First-principles data

Within BLYP, Pb3HgSe4 (P4/mmm) is found to have a V/N of 31 Å3/atom.

Within HSE06+D3(BJ), ordered TiS1.5Te0.5 (P3m1) (under an applied pressure of 6 GPa) is found to have a V/N of 18 Å3/atom.